Computed values

1. reaction Rh(C2H4)2(Cp)* → Rh(cyclo[CCHCHCHCH])(C2H4)2* + H* on Al/Rh-terminated RhAl(110): optB88-vdW//rev-vdW-DF2 (remark: the same calculation in rev-vdW-DF2 missed its lab check) E$_a$ from the adsorbed reactant 0.57 eV, transition-state level on the energy profile, with the gas-phase reactant as zero -0.28 eV